cubic diamond (carbon), H–Si complex (H_i–Si_C), charge +1, C1 symmetry | PBEsol at r²SCAN's lattice | ⟨d(H–C)⟩ (defect H, 2 neighbors, 96-site cell, 1 k-point) 1.160 angstrom